CdAl4As4Te in R3m was studied in r²SCAN, where its lowest optical phonon frequency at Γ (imaginary shown as negative) equals 30.51 cm-1.
BeHgGe<sub>2</sub>As<sub>4</sub> in I-42m was studied in GGA-PBEsol, where its average volume per atom equals 22.1 Å3/atom.
ordered Zr<sub>0.5</sub>Ti<sub>0.5</sub>Si in P2<sub>1</sub>/m was studied in LDA (remark: doubtful: it includes the strain energy of another functional's geometry), where its heat of formation equals -0.89 eV/atom.
Within OFR2, Zn<sub>4</sub>Te<sub>3</sub>O in P-43m is found to have an average volume per atom of 22.9 Å3/atom.
Hf<sub>2</sub>MoN in Immm was studied in r2SCAN+SOC, where its heat of formation equals -0.69 eV/atom.
WCu<sub>2</sub> in P6/mmm was studied in r²SCAN, where its calculated density equals 13.39 g/cm3, its mean NN distance equals 2.459 angstrom, its lattice parameter a equals 4.173 angstrom, its unit cell dimension c equals 2.557 angstrom and its average nearest-neighbor distance at the 14-coordinate W site equals 2.703 angstrom.
Within CHGNet 0.3.0 (machine-learned potential), D022 VNi3 in I4/mmm (-0.8% uniaxial strain along [001]) is found to have a strain energy per atom of 0.108 meV atom⁻¹ and a uniaxial stress σ (positive in tension) of -0.359 GPa.
ZnSiN<sub>2</sub> in R3m (-1% biaxial strain in the (10-10) plane) was studied in BLYP+D3(BJ), where its average volume per atom equals 10.5 Å3/atom.